First-principles data

## PtTe [R-3m], ε_biax = -1% in the (0001) plane
PBE+D3(BJ) results
N(E) within ~0.2 eV of EF: 0.478 states/eV per atom
mean Fermi speed: 8.335 10⁵ m/s
strain energy per atom: 2.149 meV/atom
mean in-plane stress σ∥ (positive = tensile): -1.435 GPa

## ZrSeTe [P6_3mc]
DFT (LDA) results
N(E) within ~0.2 eV of EF: 0.278 states/eV per atom

## PtPb2 [I4/mcm]
WC results
N(E) within ~0.2 eV of EF: 0.542 states/eV per atom

## PtBi [Pm-3m]
DFT-PBEsol results
N(E) within ~0.2 eV of EF: 0.418 states/eV per atom
energy per atom referenced to the P63/mmc structure: 235.0 meV/atom

## ordered Pt2Ge0.5Si0.5 [P-6m2], constrained to the Ni4GeSi lattice
DFT-PBE results
N(E) within ~0.2 eV of EF: 0.384 states/eV per atom

## TaGeSi [I4mm]
DFT-PBEsol results
N(E) within ~0.2 eV of EF: 0.275 states/eV per atom
mean Fermi speed: 7.651 10⁵ m/s

## ordered W0.5Mo0.5OS [P-6m2], pressure: 6 GPa
PBE+D3(BJ) results
N(E) within ~0.2 eV of EF: 0.111 states/eV per atom

## CdSe [P6_3/mmc]
DFT (LDA) results
N(E) within ~0.2 eV of EF: 0.019 states/eV per atom
E − EWZ: 27.22 meV/atom